Calculated properties

We ran HISS on O vacancy near the amorphous Al₂O₃/amorphous In₃GaZn₂O₈ interface (0.4 Å into the amorphous Al2O3 from interface 2, total charge +1, reaction: H in the O vacancy → the vacancy + H on a nearby anion) (remark: one path at one site in one model; the products have a lower arrangement; not checked against measurements) and found that its reverse barrier is 0.52 eV and its reaction energy (final less initial state) is 1.26 eV. When an interstitial O2 molecule in amorphous In-Ga oxide (In:Ga = 1:1) (charge -2, as a peroxide ion, with O bonded to Ga at 2.04 Å, In at 2.13 Å, and O bonded to Ga at 1.96 Å, In at 2.24 Å) is calculated with r2SCAN (remark: a learned potential made the glass), the O-O bond length is 1.462 Å, the highest harmonic wavenumber of the defect's atoms, with the host held is 917 cm-1 and the mean Bader charge of that O is -0.70 e. When Si on As's site in zinc-blende GaAs (F-43m) (in its lowest form at each charge) is calculated with r2SCAN, the relaxation volume (charge -1, Fermi level at the valence band top) is -1.1 Å³, the relaxation volume (charge -1, Fermi level at the conduction band bottom) is -18.8 Å³, the slope of the formation energy with tensile biaxial strain in the (001) plane (charge -1, Fermi level at the valence band top) is 6 meV/% and the slope of the formation energy with tensile strain under uniaxial stress along [110] (charge -1, Fermi level at the valence band top) is 3 meV/%. When a single Cu adatom at a close-packed step on Cu(100) with 50% Sn in the edge row, at every other site is calculated with transition-state theory on r2SCAN+rVV10 (remark: this method missed its lab check on barriers; the adatom is metastable, as it's lower once it enters or rearranges the surface; the added element's arrangement is assumed), the rate per path of descending the step by a hop (25 °C) is 0.037 s⁻¹, the rate per path of descending the step by a hop (100 °C) is 25 s⁻¹, the rate per path of descending the step by a hop (250 °C) is 43000 s⁻¹ and the rate per path of descending the step by a hop (400 °C) is 2.7e+06 s⁻¹. We ran RPBE ΔSCF on r2SCAN+rVV10 geometries on a C atom (bonded to 2 H and 2 C; one of 2 alike) of intact adsorbed BuSH on pristine C54 TiSi₂(001) (adsorption density 0.64 nm⁻²) (remark: its lab check passed, but had no case like this; the thin slab distorts; the surface is metastable, as it has a lower form; the hole is probably overscreened in this small cell) and found that its core-level C 1s binding energy (from the Fermi level, calibrated to one measured line) is 285.75 eV. When the V_{Si}–V_{O} complex in N₂OSi₂ (Cmc2₁, no. 36) (charge -2, atom: N with 2 Si at 1.62 Å, 1.9 Å from the defect) is calculated with PBEsol ΔSCF on r2SCAN geometries (remark: such values missed their lab check), the core-level N 1s binding-energy shift (relative to the perfect crystal) is -4.00 eV. When gaseous RuBr4 is calculated with ωB97M-V//PBE0-D3(BJ), the energy of the quintet relative to the singlet is 31.4 kJ/mol and the energy of the triplet relative to the singlet is 31.1 kJ/mol. When a Ga atom (bonded to 6 O; to 5 O without the defect; 3.96 Å from the defect) at interstitial H (charge -1; as H on metal; nearest metals Zn at 1.7 Å, Zn at 1.7 Å, Ga at 2.5 Å, Zn at 3.0 Å and Ga at 3.2 Å) in amorphous multicomponent oxide with In, Ga and Zn cations in a mole ratio of 1:1:2 is calculated with HSE06 on r2SCAN geometries (remark: such values missed their lab check; a learned potential made the glass; usually not the lowest form at this charge), the quadrupole coupling C_Q of ⁷¹Ga is 11.0 MHz. When CH₂NH₂(ads) → CH₂NH(ads) + H(ads) on CoSi₂(110) with mixed Co/Si termination is calculated with rev-vdW-DF2 (remark: not checked against measurements), the reaction energy (each species adsorbed separately) is 0.03 eV. We ran r2SCAN-D4//ωB97X-D3(BJ) on the gas-phase dissociative ionization e⁻ + RuF2Cl2 → RuFCl2⁺ + F + 2 e⁻ (remark: not checked against measurements; a ground state's spin is unsure) and found that its thermochemical threshold energy at 0 K is 12.98 eV. When the first activated complex formed as HF splits the silicon–germanium bond of Si(GeH₃)₃-GeH₃ (a cluster mimicking SiGe) in aqueous solution (3 further explicit waters, etchant at 1 mol/L, associative path; at this point: Si-F forms and 2 H transfers) is calculated with B3LYP-D4/C-PCM, the Si-Ge distance (bond to the leaving group) is 2.599 Å, the magnitude of the imaginary frequency is 62 cm-1, the Si-F distance (forming bond) is 1.797 Å and the angle between the forming bond and the bond to the leaving group is 179 degrees. We ran LAK on r2SCAN geometries on an O atom (bonded to 1 In, 1 Ga and 2 Zn; 3.34 Å from the defect) at an O vacancy holding one H (charge +1; as H on metal; the missing O was bonded to 1 In, 1 Ga and 1 Zn; nearest metals Ga at 1.7 Å, Zn at 2.1 Å, In at 2.3 Å, Zn at 2.8 Å and Zn at 3.0 Å) in amorphous form of InGaZnO₄ (remark: such values missed their lab check; a learned potential made the glass; the sign means little, as η is near 1) and found that its quadrupole coupling C_Q of ¹⁷O is -3.24 MHz. We ran HSE06 on the Hᵢ–Sr_{Hf} complex in monoclinic HfO₂ (P2₁/c, no. 14) (total magnetization (μB): 1 for q = 0, 0 for q = -1) (remark: one charge is never the lowest (negative U)) and found that its mass-weighted displacement ΔQ between the charge states (0/-1) is 3.64 amu^½ Å and its largest displacement of an atom between the charge states (0/-1) is 0.23 Å. When the reaction Si-F + HBr → Si-Br + HF of one molecule with one Si-F bond in 7 at.% F-doped silica glass (SiOF) modeled as Si₃₆F₈O₆₈ (one representative bond, length 1.57 Å, reacting Si center with 1 F and 3 O neighbors, departing F with 1 Si) is calculated with transition-state theory on r2SCAN+rVV10 (remark: not checked against measurements; the glass is a bond-switching model; no tunnelling or back reaction), the log10 of the prefactor in s⁻¹ (including the zero-point term, 900 °C) is 11.6. We ran HSE06//r2SCAN+rVV10 on hydroxylated bixbyite Y2O3(111), with 3.1 bridging OH per nm², after replacing 1.0 OH per nm² by Cl (1.94 nm² cell) and found that its highest occupied level of the slab's upper half (relative to vacuum) is -6.48 eV and its lowest unoccupied level of the slab's upper half (relative to vacuum) is -1.39 eV. When a (100) superlattice of anatase TiO2 and SiO2 (1 and 1 cation planes in turn, stress-free, space group P21/m) is calculated with DD-PBE0 on r2SCAN+rVV10 geometries (remark: not checked against measurements), the theoretical band gap is 4.15 eV.